Crystal & System & Method & Remark & Intrinsic activation energy (adsorbed state to transition state) [eV] & E$_{TS}$ relative to the separated reactants [eV] & Reverse activation energy relative to the adsorbed products [eV] \\
\hline
(101) surface of α-cristobalite SiO$_{2}$ with 4.9 Q³ silanols per nm² & reaction Y-O-H* + AlMe3 → Y-O-AlMe2* + CH4 (next cycle's ligand exchange; following O-H* + YCp3 → O-Y(C5H5)2* + CpH and then O-Y(C5H5)2* + H2O → O-Y(C5H5)(OH)* + CpH and then O-Y(C5H5)(OH)* + H2O → O-Y(OH)2* + CpH; the grafted Y is bonded to three O and one OH of the surface), simulation box cross-sectional area: 1.63 nm2 & r2SCAN+rVV10 & this method missed its lab check on barriers; a surface group had already gained or lost an atom, unlike in the equation; the starting fragment isn't quite the equation's & 1.16 & -0.95 & 1.61 \\